DFT results

PBE run on InCuO [Cmme] (remark: doubtful) finished: D(E) averaged from about 0.2 eV below to about 0.2 eV above E_F = 0.080 states/eV per atom